clean TiN(100), reaction [C4H9S]* + SiH3(NSi2H6) → NSi2H6* + [C4H9S]SiH3 at a full inhibitor layer of butanethiol (bound by BuSH → C4H9S* + ½ H2; 5.6 per nm²), less one molecule per cell,, 1.78 nm² cell by rev-vdW-DF2//r2SCAN+rVV10 (remark: not checked against measurements; a higher saddle may lie on the way; an unconfirmed saddle; other bonds change too; the reference layer relaxed to a lower form) → transition-state energy relative to the separated reactants 1.63 eV
a-HfO<sub>2</sub> (6.7 OH/nm²), reaction O-H* + Y(MeCp)3 → O-Y(MeCp)2* + MeCpH (Y(MeCp)3 = tris(methylcyclopentadienyl)yttrium) at a full inhibitor layer of butanethiol (bound by BuSH + OH* → C4H9S* + H2O; 3.3 per nm²), less one molecule per cell,, 1.19 nm² cell, gas at 10 Pa by transition-state theory on optB88-vdW//r2SCAN+rVV10 (remark: not checked against measurements; an unconfirmed saddle; one patch of a glass that a learned potential made; with estimated vibrations) → Arrhenius parameter E<sub>a</sub> for the rate constant from the adsorbed state at 250 °C 0.70 eV, log10(k/s⁻¹) from the adsorbed state at 250 °C 6.3, log10 of the reverse rate constant in s⁻¹ at 250 °C 7.3, log10 of the reactive sticking probability at 250 °C 0.0
bare Ru(0001), reaction Ru(acac)3 → C15H20O6Ru* + H* (by C-H scission; Ru(acac)3 = tris(acetylacetonato)ruthenium), 1.57 nm² cell, gas at 10 Pa by transition-state theory on rev-vdW-DF2//r2SCAN+rVV10 (remark: this method missed its lab check on sticking probabilities) → log10 of the reverse rate constant in s⁻¹ at 250 °C 5.5, log10 of the reactive sticking probability at 250 °C 0.0
amorphous Si3N4 with 4.3 NH2 and 4.3 NH per nm², reaction [C6H5O]* + MoCl5 → Cl* + [C6H5O]MoCl4 at a full inhibitor layer of phenol (bound by phenol → C6H5O* + H*; 1.7 per nm²), less one molecule per cell,, 1.16 nm² cell by rev-vdW-DF2//r2SCAN+rVV10 (remark: not checked against measurements; from a constrained structure, not a true saddle; its edge-sharing tetrahedra may be unusually reactive; one patch of a glass that a learned potential made; the slab has a lower form) → transition-state energy relative to the separated reactants 0.80 eV
a-SiO<sub>2</sub> (4.1 OH/nm²), bis(ethylcyclopentadienyl)ruthenium adsorbed on a full inhibitor layer of (dimethylamino)dimethyl(octyl)silane (bound by SiMe2(nOct)(NMe2) + H* → SiC10H23* + C2H7N; 2.8 per nm²), 1.45 nm² cell, gas at 10 Pa by transition-state theory on HSE06-D3(BJ)//r2SCAN+rVV10 (remark: not checked against measurements; one patch of a glass that a learned potential made; the slab has a lower form; with estimated vibrations) → log10 of the equilibrium site occupancy (fraction of sites) by the intact molecule at 250 °C, neglecting reactions -4.8
W(110) (clean surface), reaction Mo(C6H6)2 → C12H11Mo* + H* (by C-H scission) at a full inhibitor layer of aniline (bound by aniline → C6H6N* + ½ H2; 2.7 per nm²), less one molecule per cell,, 1.48 nm² cell by rev-vdW-DF2//r2SCAN+rVV10 (remark: not checked against measurements; a spectator ligand has slipped on or left its metal; a structure isn't fully relaxed; an unconfirmed saddle; other bonds change too) → transition-state energy relative to the separated reactants -1.31 eV, increase in TS energy caused by the inhibitor, relative to the uninhibited surface, each at its best site 1.88 eV
(2×1)-reconstructed Si<sub>0.5</sub>Ge<sub>0.5</sub>(100) with each dimer atom capped by one H, reaction Si-H* + Hf(NMe2)4 → Si-NMe2* + HfH(NMe2)3 (Hf(NMe2)4 = tetrakis(dimethylamido)hafnium), 1.22 nm² cell, gas at 10 Pa by transition-state theory on optB88-vdW//r2SCAN+rVV10 (remark: r2SCAN+rVV10 missed its lab check on sticking probabilities; an approximate top, which may be no true saddle; one random arrangement of the alloy; with estimated vibrations) → log10(k/s⁻¹) from the adsorbed state at 250 °C 4.3
Si(110) at 1 ML H coverage (one H on every top-layer Si), methoxo(methyl)bis(methylcyclopentadienyl)hafnium adsorbed, 1.25 nm² cell by r2SCAN+rVV10 → change in surface dipole moment per simulation cell upon adsorption (positive when its positive end faces outward) -0.21 e Å, zero-point correction to the adsorption energy, ΔE<sub>ZPE</sub> 0.00 eV, ΔS<sub>ads</sub>^harm at 250 °C, 1 bar -197 J/(mol K)
bare Cu(111), reaction [C4H9S]* + Ru(chd)(CO)3 → [C4H9S]Ru(chd)(CO)2* + CO (Ru(chd)(CO)3 = tricarbonyl(1,3-cyclohexadiene)ruthenium) at a full inhibitor layer of butanethiol (bound by BuSH → C4H9S* + ½ H2; 6.1 per nm²), 1.48 nm² cell by optB88-vdW//r2SCAN+rVV10 (remark: not checked against measurements; from a constrained structure, not a true saddle) → transition-state energy relative to the separated reactants 6.79 eV, reaction barrier from the adsorbed state 7.32 eV
amorphous MoO3 with 4.1 OH per nm² (a model of molybdenum's native oxide), H2O adsorbed on a full inhibitor layer of pyridine (bound by pyridine → C5H4N* + H*; 2.0 per nm²), 1.46 nm² cell, gas at 10 Pa by transition-state theory on optB88-vdW//r2SCAN+rVV10 (remark: r2SCAN+rVV10 missed its lab check on layers' densities and losses; a structure isn't fully relaxed; its electronic state is in doubt; one patch of a glass that a learned potential made) → log10 of the equilibrium site occupancy (fraction of sites) by the intact molecule at 250 °C, neglecting reactions -7.0
Cu2O(100) with 5.6 bridging OH per nm² (a model of copper's native oxide), carrying the product of Ru(C6H6)(chd) → C12H13Ru* + H* (by C-H scission, and then H2O leaves to the gas, taking the surface's OH with it), reaction Ru(chd)(C6H5)* + H2 → RuH(C6H5)(chd·H)*, 1.43 nm² cell, gas at 10 Pa by transition-state theory on rev-vdW-DF2//r2SCAN+rVV10 (remark: not checked against measurements; a barrierless path may exist; a lower path may exist; the precursor's own reaction is doubtful; with estimated vibrations) → log10(k/s⁻¹) from the adsorbed state at 250 °C -3.1